DFT results

At the GGA-PBEsol level, MgRuSn₂O₆ [C2/m, monoclinic] (remark: without LO-TO splitting) shows a highest optical phonon frequency at Γ of 618 1/cm.

At the HSE level, Mg₂TiGeO₆ [C2/m, monoclinic] (on the lattice of Mg2SiGeO6) shows a theoretical energy band gap of 3.60 eV.

At the HSE06+D3(BJ) level, SiSe2F5 [C2/m] (+0.75% shear strain between [100] and [010]) (remark: without LO-TO splitting) shows a highest optical phonon frequency at Γ of 836 1/cm.

At the r2SCAN+D4 level, SrGa₂Se₄ [I422, tetragonal] shows a direction-averaged optical dielectric constant of 5.854, a directionally averaged long-wavelength refractive index of 2.420 and a Δn (n_e − n_o) of 0.319.

At the MACE-MPA-0 (machine-learned potential) level, LuCo2BGe [I4mm] shows a frequency of the lowest Γ-point optical mode (negative values denote imaginary frequencies) of 115.7 1/cm.

According to PET-OMat-S (machine-learned potential), Tl2In3P3S3 [Pm] has a volume of 28.5 Å3/atom.

At the LDA level, HfNiAl5 [P4/mmm] shows a theoretical energy band gap of 0.00 eV.

At the HSE level, HfIrCu [Cmcm] (-2.25% biaxial strain in the (010) plane) shows a theoretical energy band gap of 0.00 eV.

At the optB88-vdW level, Na4H2O2BrCl [Pm] (-1% uniaxial strain along [010]) shows a theoretical energy band gap of 3.53 eV.

According to r²SCAN, MgAg₂SnSe₄ [P-42m, tetragonal] (+3% uniaxial strain along [001]) has a strain energy of 2.099 meV per atom and a uniaxial stress (tension positive) of 0.859 GPa.

According to GGA-PBEsol, V₃In [Pm-3n, cubic] (on the lattice of Ta3In) has a magnetic moment per atom of 0.47 μ_B/atom.

According to HSE, Na3VH6 [R-3] (on the lattice of Na3CrH6) (remark: doubtful: the run may have ended in a false, metastable or unconverged electronic or spin state; without LO-TO splitting) has a highest optical phonon frequency at Γ of 1708 1/cm.

According to rVV10, Au2Br3Cl [Pm] (at 2 GPa) (remark: without LO-TO splitting) has a highest optical phonon frequency at Γ of 222 1/cm.

According to r2SCAN+D3(BJ), Sn₂ZrS₃Se₃ [P3m1, trigonal] (at 2 GPa) has a frequency of the lowest Γ-point optical mode (negative values denote imaginary frequencies) of 25.91 1/cm.

At the GGA-PBEsol level, BeHgMg2Se4 [R3m] shows a frequency of the lowest Γ-point optical mode (negative values denote imaginary frequencies) of 21.60 1/cm.

At the WC level, TiV₂Mo₉ [Immm, orthorhombic] shows a DOS within ~0.4 eV of E_F of 0.606 states/eV per atom.